Simulation summary

Q: What does HSE06 give for ordered Ba0.25Sr0.5Ca0.25Se0.5S0.5 (space group P2/m) (remark: doubtful: it includes the strain energy of another functional's geometry)?
A: The energy of mixing from BaSr2CaSe4 and BaSr2CaS4 in the P2/m structure is 23.69 meV/atom.